At the r2SCAN meta-GGA level, V2TiGa2Mg10O20 [P1] (spin-restricted) shows a density of 3.79 g/cm³ and a cohesive energy of 5.42 eV/atom.